compound  symmetry  method  mean electron mass [electron masses]
Cs₂PoBr₆  Fm3̄m  r2SCAN+rVV10  0.44
Tl₂SrCrCl₆  P1̄  r2SCAN+U+rVV10  3.40
KPd₂Se₃  R3̄m  r2SCAN+rVV10  0.32
LiCdScF6  P-31c  r²SCAN  0.73